Calculated properties

According to ωB97M-V/SMD//B3LYP-D4, the second transition state for Hf–O bond cleavage in HfF3-OHf(OH)3 (HfO2 cluster model) by HCl in aqueous solution (3 further explicit waters, etchant at 1 mol/L, its parts already together, a path on which the metal first binds the new group; at this point: Hf-O breaks) has a Wiberg index of the scissile Hf–O bond to the leaving group of 0.06, an intrinsic atomic orbital (IAO) charge on the Hf center of 1.82 e and an IAO partial charge of the leaving oxygen atom of -0.84 e.